Computed values

* TaAs (space group I4₁md), freestanding (001) thin film (t = 1.17 nm), asymmetric slab of 8 atomic layers, ordered F adlayer (8.4 atoms/nm²) on the Ta-terminated top surface, 300 K, transport along the higher-conductivity in-plane <100> direction: PBEsol + non-self-consistent spin-orbit coupling on rescaled r2SCAN geometries (remark: not checked against measurements) width-normalized ballistic conductance at ΔE_F = -0.2 eV 6.10 G₀/nm, width-normalized ballistic conductance at ΔE_F = -0.1 eV 6.67 G₀/nm, width-normalized ballistic conductance at ΔE_F = +0.1 eV 4.84 G₀/nm, width-normalized ballistic conductance at ΔE_F = +0.2 eV 4.32 G₀/nm
* the reactant complex of the gas-phase abstraction Co(Me-amd)2 + H → Co(CH3NC(CH3)NCH2)(Me-amd) + H2, triplet; Me-amd: N,N'-dimethylacetamidinate: PBE0-D3(BJ)//ωB97X-D3(BJ) (remark: not checked against measurements) enthalpy at 298 K with respect to the infinitely separated reactants -98.1 kJ/mol